With DFT-HSE06, we obtain for the Al-B pair (Al_Si–B_Si) in β-SiC (3C polytype, charge -1, spin 1/2, about Cs symmetry, nucleus: C with 1 B at 1.86 Å and 3 Si at 1.88 to 1.89 Å, 2.74 Å from the atom with the most spin) an isotropic ¹³C hyperfine coupling a of 56.5 MHz, an axial ¹³C hyperfine coupling b (A∥ = a + 2b) of 15.1 MHz, a net spin on the atom (in its Voronoi cell) of 0.151 electrons, a net s spin on the atom (in its PAW sphere) of 0.011 electrons and a net p spin on the atom (in its PAW sphere) of 0.086 electrons.

Calculations on the Ge-Mg pair (Ge_C–Mg_C) in cubic diamond (C) (charge +1, spin 1/2, about Cs symmetry, nucleus: C with 4 C at 1.49 to 1.54 Å, 2.42 Å from the atom with the most spin) with PBEsol on HSE06 geometries yield an isotropic ¹³C hyperfine coupling a of 3.76 MHz, an axial ¹³C hyperfine coupling b (A∥ = a + 2b) of 2.03 MHz and a net spin on the atom (in its Voronoi cell) of 0.013 electrons.